Simulation summary

With rev-vdW-DF2, we obtain for the coincidence interface of Mo(110) with two sheets of graphene (matched at 16:22 surface cells, rotated by 6.2°, graphene strained by -0.1% and -2.6%) (remark: not checked against measurements; an idealized interface; a lower structure may exist) a work of separation for cohesive failure in the Mo, leaving its interfacial layer bonded to the other side of 6.20 J/m².